In3AlAs4 [P-43m], P on Al's site, an ordered alloy by r2SCAN+rVV10 with HSE06 band edges => highest stable charge state 2 e, q_min (lowest stable charge state) 0.00 e
wurtzite CdS [P63mc], interstitial C by HSE (remark: a lower state may be missing; a charge may not be stable; a further charge may be stable; this method missed its lab check) => highest stable charge state 4 e
triclinic Ge4Se3S [P-1], carbon in an interstitial position, alloy with an ordered atomic arrangement by r2SCAN+rVV10 with HSE06 band edges (remark: a lower state may be missing; a charge may not be stable) => highest stable charge state 2 e
rhombohedral Bi2Te3 [R-3m], substitutional chlorine on the tellurium site, Wyckoff 3a site, 6-fold coordinated by Bi, mean neighbour distance 3.27 Å by DD-RSH-CAM (remark: this method missed its lab check) => highest stable charge state 1 e, q_min (lowest stable charge state) 0.00 e
2H-MoS2 [P63/mmc], substitutional potassium on the molybdenum site by r2SCAN+rVV10 with HSE06 band edges (remark: a further charge may be stable) => highest stable charge state 0.00 e
an adatom of F on free-standing monolayer 2H-MoSe2 by dielectric-dependent range-separated hybrid r2SCAN => most positive stable charge state 1 e, q_min (stable charge states) -1 e
diamond-cubic Ge [Fd-3m], zinc in an interstitial position by HSE (remark: a charge may not be stable; a lower state may be missing; this method missed its lab check) => highest stable charge state 2 e
wurtzite InN [P63mc], Ni on In's site by HSE (remark: a charge may not be stable; this method missed its lab check) => highest stable charge state 3 e, q_min (lowest stable charge state) 0.00 e
rutile SnO2 [P42/mnm], substitutional antimony on the tin site by HSE (remark: a further charge may be stable; this method missed its lab check) => highest stable charge state 1 e, q_min (lowest stable charge state) 0.00 e
triclinic HfZrO4 [P-1], substitutional yttrium on the hafnium site, alloy with an ordered atomic arrangement by r2SCAN with HSE06 band edges (remark: this method missed its lab check) => highest stable charge state 1 e, q_min (lowest stable charge state) -1 e
orthorhombic ZrO2 [Pca21], substitutional cadmium on the zirconium site by r2SCAN with HSE06 band edges (remark: a further charge may be stable) => highest stable charge state 0.00 e, q_min (lowest stable charge state) -2 e
cubic Cu2O [Pn-3m], substitutional phosphorus on the oxygen site by r2SCAN with HSE06 band edges (remark: a further charge may be stable; this method missed its lab check) => highest stable charge state 0.00 e, q_min (lowest stable charge state) -1 e
4H-SiC, substitutional lithium on the silicon site, Wyckoff 2a site, 4-fold coordinated by C, mean neighbour distance 1.88 Å by r2SCAN with HSE06 band edges (remark: a further charge may be stable) => highest stable charge state 0.00 e, q_min (lowest stable charge state) -3 e
zinc-blende InSb [F-43m], interstitial Al by DD-RSH-CAM (remark: a lower state may be missing; this method missed its lab check) => highest stable charge state 1 e, q_min (lowest stable charge state) 0.00 e
sinoite (Si2ON2), tungsten in an interstitial position by HSE (remark: a lower state may be missing; a further charge may be stable; this method missed its lab check) => highest stable charge state 3 e
cubic In4AsP3 [P-43m], substitutional oxygen on the phosphorus site, alloy with an ordered atomic arrangement by HSE (remark: this method missed its lab check) => highest stable charge state 1 e